According to r2SCAN+rVV10, the etch reaction CuBr(s) + PMe3(g) → CuBr(PMe3)(g) of bulk solid CuBr in F-43m has an overall reaction energy per atom removed of 0.01 eV. At the r2SCAN+rVV10 level, the reaction Y* + 3 F* + 2 SiCl4(g) → YFCl2(g) + 2 SiFCl3(g) at the added Y atom (originally bonded to 6 F) on (010) YF3 with one additional YF3 unit (1.66 nm² surface cell) (remark: this method missed its lab check on which materials etch) shows an overall reaction energy per atom removed of 2.45 eV. According to r2SCAN+rVV10, the reaction Zr* + 4 F* + 4 CH3COOH(g) → Zr vacancy + Zr(CH3COO)4(g) + 4 HF(g) at a top Zr atom (originally bonded to 6 F) on β-ZrF4(100) (1.54 nm² cell) (remark: this method missed its lab check on which materials etch) has an overall reaction energy per atom removed of 3.82 eV. At the RPBE//r2SCAN+rVV10 level, the reaction Ca* + 2 F* + SiH4(g) → Ca vacancy + CaHF(g) + SiH3F(g) at a top Ca atom (originally bonded to 7 F) on CaF2(111) slab (1.52 nm² surface cell) (remark: r2SCAN+rVV10 missed its lab check on which materials etch) shows an overall reaction energy per atom removed of 5.93 eV.